Crystal & System & Method & Remark & Result \\
\hline
silanol-terminated SiO$_2$(101) in the α-cristobalite structure, α$_{OH}$ = 4.9 OH/nm² (single silanols only) & reaction O-SiH2I* + NH3 → O-SiH2(NH2)* + HI (co-reactant's ligand exchange; following O-H* + SiH2I2 → O-SiH2I* + HI; the grafted Si is bonded to one O of the surface), 1.63 nm² cell & r2SCAN+rVV10 & - & length of the new Si-N bond in the product 1.74 Å; length of the new H-O bond in the product 1.00 Å \\
a-InGaZnO$_4$ at a low density of 5.53 g/cm³ & O atom (neighbours Ga at 1.80 Å (which has 3 O), Ga at 1.96 Å (4 O), Zn at 2.13 Å (5 O); 2.98 Å from the defect) at an O vacancy holding one H (charge -1; as H on metal; the missing O was bonded to 2 In, 1 Ga and 1 Zn; nearest metals Zn at 1.9 Å, Ga at 2.0 Å, In at 2.6 Å, In at 2.8 Å and Ga at 3.2 Å) & LAK ΔSCF on r2SCAN geometries & not checked against measurements; a learned potential made the glass; metals trap two of the electrons, and in HSE06 such forms are almost never as stable as charge +1; without the cell's charged background, about 0.2 eV higher per unit of positive charge & core-level O 1s binding-energy shift (relative to its element's mean in the defect-free film) -0.32 eV \\
the reaction Mo(C6H6)2* + O* → Mo(cyclo[CCHCHCHCHCH])(C6H6)* + OH* on Mo(110) precovered with 4.6 O per nm² & 1.75 nm² cell & RPBE//rev-vdW-DF2 & - & activation barrier from the separately adsorbed reactants 1.60 eV \\
m-HfO$_2$(-111), clean surface & etch step CHF3(g) → CF2 (near the surface, with no covalent bond to it) + F (on 1 Hf) + H (on 1 O) (CHF3 breaking its C-F bond), 1.31 nm² cell & HSE06-D3(BJ)//r2SCAN+rVV10 & not checked against measurements; a lower path may exist & activation barrier (from the adsorbed state) 1.15 eV; transition-state energy (relative to the separated reactants) 0.55 eV; reverse barrier 0.21 eV; overall barrier (largest rise from any state to a later one) 1.15 eV \\
Si(001)-2×1 with adsorbed H on all spectator sites & band of the umbrella of GeH3 bonded to Ge (2 modes per cell) at the reacting site after the step Ge2H6(g) → GeH3* + GeH3* (at the two atoms of one dimer (bare Ge and bare Ge)), 2.4 nm² cell & r2SCAN+rVV10 & the product may have lower forms & harmonic wavenumber (intensity-weighted mean) 764 cm-1; harmonic wavenumber with D in place of H 548 cm-1 \\
N on O's site in a stack of amorphous Al2O3 between TiN(001) electrodes & 8.1 Å from the electrode's outer plane at interface 1, in the amorphous Al2O3, at a site bonded to 3 Al, 8.6×10¹³ per cm² & r²SCAN & one site in one model & charge state at the electrode's Fermi level -1 e; number of Bader electrons that the electrode gains from the defect -0.60; Bader charge of the N atom -2.41 e; length of the N atom's shortest bond, to Al 1.77 Å \\